orthorhombic Bi2TeS2 in Pnma, #62 / r2SCAN+rVV10 / D_calc: 7.15 g/cm3 / cohesive energy: 3.10 eV/atom
tetragonal MnMgN2 in I-42d, #122 / r2SCAN / D_calc: 3.86 g/cm3 / energy above the convex hull of competing phases: 253 meV/atom / cohesive energy: 4.23 eV/atom / N(EF): 0.35 per eV per atom
trigonal CoMgTe3 in P-3, #147 / r2SCAN+rVV10 / D_calc: 5.73 g/cm3 / energy above the convex hull of competing phases: 84 meV/atom / cohesive energy: 3.31 eV/atom / N(EF): 0.36 per eV per atom
orthorhombic Hg5Pd3Te in Pnma, #62 / r2SCAN+rVV10 / D_calc: 12.47 g/cm3 / cohesive energy: 2.37 eV/atom / N(EF): 0.31 per eV per atom
monoclinic SnTiO2 in P2/m, #10 / r2SCAN+U+rVV10 / D_calc: 5.53 g/cm3 / energy above the convex hull of competing phases: 70 meV/atom / N(EF): 0.17 per eV per atom
BaAl2O3(TeO3) in P-1 / r2SCAN / D_calc: 4.68 g/cm3 / energy above the convex hull of competing phases: 59 meV/atom / cohesive energy: 5.50 eV/atom
Pd5Te4 in P321 / r2SCAN+rVV10 / D_calc: 8.52 g/cm3 / energy above the convex hull of competing phases: 60 meV/atom / cohesive energy: 3.91 eV/atom / N(EF): 0.28 per eV per atom
LaTiSbS6 in Pnma / r2SCAN+rVV10 / D_calc: 3.93 g/cm3 / energy above the convex hull of competing phases: 85 meV/atom / cohesive energy: 4.62 eV/atom
orthorhombic InHg2AgTe4 in Pmn2_1, #31 / r2SCAN+rVV10 / D_calc: 6.90 g/cm3 / energy above the convex hull of competing phases: 8 meV/atom / cohesive energy: 2.40 eV/atom
NbCrPt5 in P4/nmm / r2SCAN / D_calc: 17.44 g/cm3 / energy above the convex hull of competing phases: 6 meV/atom / cohesive energy: 6.06 eV/atom / N(EF): 0.54 per eV per atom
monoclinic InCuBaRaS4 in P2_1/c, #14, NSP calculation / r2SCAN / D_calc: 5.29 g/cm3 / cohesive energy: 4.19 eV/atom
orthorhombic TaZr4B2 in Pmmn, #59 / r2SCAN / D_calc: 7.87 g/cm3 / energy above the convex hull of competing phases: 56 meV/atom / cohesive energy: 6.58 eV/atom / N(EF): 0.80 per eV per atom
monoclinic Fe2Ni3O6 in C2/m, #12 / r2SCAN+U / D_calc: 5.84 g/cm3 / energy above the convex hull of competing phases: 72 meV/atom
trigonal Ni5Hf2N in P-3, #147 / r2SCAN / D_calc: 11.18 g/cm3 / energy above the convex hull of competing phases: 214 meV/atom / cohesive energy: 5.62 eV/atom / N(EF): 0.67 per eV per atom
monoclinic RuTi2InO5 in P2_1/c, #14 / r2SCAN+U / D_calc: 6.04 g/cm3 / energy above the convex hull of competing phases: 98 meV/atom / N(EF): 0.13 per eV per atom
rutile PtO2 in P42/mnm / r2SCAN / D_calc: 11.54 g/cm3 / cohesive energy: 4.37 eV/atom / N(EF): 0.274 per eV per atom; vs measured: PtO2 (phase not stated): density 10200 kg/m³ (298 K)
orthorhombic Y2Ge3N4 in Pma2, #28 / r2SCAN / D_calc: 5.63 g/cm3 / energy above the convex hull of competing phases: 134 meV/atom / cohesive energy: 5.14 eV/atom / N(EF): 0.01 per eV per atom
MgCuAs in P4/nmm / r2SCAN / D_calc: 5.50 g/cm3 / energy above the convex hull of competing phases: 22 meV/atom / cohesive energy: 3.25 eV/atom
Zr3CoZn in P4/mmm / r2SCAN / D_calc: 7.06 g/cm3 / energy above the convex hull of competing phases: 23 meV/atom / cohesive energy: 4.89 eV/atom / N(EF): 0.71 per eV per atom
triclinic InCuBi2O6 in P1, #1 / r2SCAN+rVV10 / D_calc: 8.74 g/cm3 / energy above the convex hull of competing phases: 80 meV/atom / cohesive energy: 4.16 eV/atom
rhombohedral PaTh3La3O13 in R3, #146 / r2SCAN / D_calc: 8.25 g/cm3 / energy above the convex hull of competing phases: 8 meV/atom / cohesive energy: 7.64 eV/atom
ZnBe2Se3 in I-4m2 / r2SCAN+rVV10 / D_calc: 4.72 g/cm3 / energy above the convex hull of competing phases: 24 meV/atom / cohesive energy: 3.81 eV/atom
cubic RuSe2 (ruthenium diselenide) in Pa-3, #205 / r2SCAN+rVV10 / D_calc: 8.16 g/cm3 / energy above the convex hull of competing phases: -204 meV/atom / cohesive energy: 4.58 eV/atom; vs measured: density 8.25 g/cm³ (pyrite), cohesive energy 4.59 eV per atom (heats of formation)
orthorhombic Zn2Cu2O3 in Pca2_1, #29 / r2SCAN / D_calc: 6.04 g/cm3 / energy above the convex hull of competing phases: 48 meV/atom / cohesive energy: 3.86 eV/atom / N(EF): 0.03 per eV per atom